tetragonal InGa₂AlSb₄ (space group I4̄, #82) was studied in PBEsol, where its cell volume per atom equals 30.2 Å³/atom. orthorhombic TaH (space group Cccm, #66) was studied in PET-OMAD-S (machine-learned potential), where its cell volume per atom equals 10.0 Å³/atom.